Computed values

TlSe-type In0.5Ga0.5Te, Ga-site Rh, 1/8 substitution
functional: r²SCAN
cell parameter a: 8.426 Å
length of lattice vector c: 6.945 Å
average nearest-neighbor distance at the 4-coordinate dopant site: 2.554 Å
ΔV_atom/V_atom: -0.452 %

Y4SbAsSe2 in P2/m, neutral Y vacancy (next to 2 As, 1 Sb and 3 Se), supercell size: 32 atoms, reference: pure elements
functional: r2SCAN+SOC
remark: doubtful: it includes the strain energy of another functional's geometry
defect formation enthalpy ΔHf: 2.28 eV

LaIrSn in P31m, Sn-site Zn, 1/9 substitution
functional: r²SCAN
density of states within about 0.4 eV of the Fermi energy: 0.579 states/eV per atom

La6RhSb2 in P31m, neutral N interstitial defect, 27-site supercell
functional: HISS
density of states within about 0.4 eV of the Fermi energy: 0.807 states/eV per atom